Calculated properties

With PBE0-D3(BJ)//ωB97X-D3(BJ), we obtain for the gas-phase reaction MoCl5 + cyclo[OSiH2OSiH2OSiH2OSiH2] → Mo(OSiH2OSiH2OSiH2OSiH2Cl)Cl4 (second reactant: a molecular model of a siloxane ring of four Si; surface modeled: silica) (remark: not checked against measurements) a ΔH‡(298 K) relative to separated reactants on the doublet surface of 38.7 kJ/mol.

With PBE0-D3(BJ)/SMD//B3LYP-D4, we obtain for Si-Ge bond breaking by NH2O⁻(aq) in SiGe modeled as a SiH2(GeH3)-GeH3 cluster (3 further explicit waters, etchant at 1 mol/L, associative path) (remark: this method missed its lab check; no saddle was found, so a constrained structure stands in for it) a free energy of the Si–O bond-forming transition state TS1 relative to the isolated reactants at 25 °C of 31.4 kJ/mol.

With ωB97X-D3(BJ), we obtain for the product complex for the gas-phase ligand-exchange reaction InCl3 + AlI3 → InCl2I + AlClI2 (singlet) an entropy difference ΔS vs. free reactants (298 K, 1 bar) of -162.4 J/(mol K), an In–I bond length (additional bond between the reactants) of 2.74 angstrom, a Mayer bond order for the additional inter-reactant In-I bond of 0.65, a Cl–Al bond length (additional bond between the reactants) of 2.23 angstrom, a Mayer bond order for the additional inter-reactant Cl-Al bond of 0.81 and a q_Hirshfeld (first reactant fragment) of -0.09 e.

Calculations on Mn at the Σ3 (111)[1-10] symmetric tilt grain boundary in bcc Mo (substituting for Mo, 1.45 solute atoms per nm²) with LDA (remark: the functionals differ on the solute's moment) yield a Mn solute magnetic moment of 0.00 Bohr magnetons.

With transition-state theory on r2SCAN+rVV10, we obtain for the reaction [C4H9O3P]H* + Hf(OtBu)4 → [C4H9O3P]Hf(OtBu)3* + tBuOH (Hf(OtBu)4 = tetrakis(tert-butoxo)hafnium) at a full inhibitor layer of butylphosphonic acid (bound by BuPO3H2 + OH* → PC4H10O3* + H2O; 3.3 per nm²), less one molecule per cell, on amorphous HfO2 with 6.7 OH per nm² (1.19 nm² cell, gas at 10 Pa) (remark: not checked against measurements; one patch of a glass that a learned potential made; other bonds change too; with estimated vibrations) a log10 kr (reverse reaction, kr in s⁻¹) at 250 °C of 7.8, an Ea for desorption of the gaseous product (Arrhenius, 250 °C) of 0.70 eV, a lg(A/s⁻¹), desorption of the gaseous product, T = 250 °C of 19.1 and a log10 of the rate coefficient for desorption of the gaseous product in s⁻¹ at 250 °C of 12.3.

With RPBE, we obtain for Cl at the coincidence interface of Cu(111) with O-terminated α-quartz SiO2(0001) (one solute atom per 0.66 nm², matched at 4:1 surface cells, rotated by 0°, SiO2 strained by 2.8% and 2.8%) (remark: not checked against measurements; an idealized interface, with no sites tried inside the SiO2) an E_seg,min (from a bulk Cu substitutional site, negative if bound) of -1.83 eV.

Calculations on the decomposition of surface-bound CH3CHI to surface-bound CH3CH and iodine adatom on Cu(111) with harmonic transition-state theory on optB88-vdW//rev-vdW-DF2 (remark: the same calculation in rev-vdW-DF2 missed its lab check on barriers) yield a log10 of the forward rate constant in s⁻¹ at 200 °C of 11.8, a log10 of the forward rate constant in s⁻¹ at 300 °C of 12.0, a log10 of the forward rate constant in s⁻¹ at 400 °C of 12.2 and a lg(k_rev/s⁻¹) at 300 °C, site-normalised, unit coverages of 5.7.

Calculations on the reaction HfCl4 → HfCl3* + Cl* at a full inhibitor layer of bis(dimethylamino)dimethylsilane (bound by SiMe2(NMe2)2 → SiC6H17N2* + ½ H2; 1.2 per nm²) on clean Pt(111) (1.67 nm² cell) with optB88-vdW//r2SCAN+rVV10 (remark: not checked against measurements) yield an apparent activation energy relative to the separated reactants of -2.12 eV, a reaction barrier from the adsorbed state of 0.37 eV, a ΔETS, inhibited minus uninhibited surface, each at its best site of -0.89 eV and an energy change of reaction from isolated reactants to adsorbed products of -2.20 eV.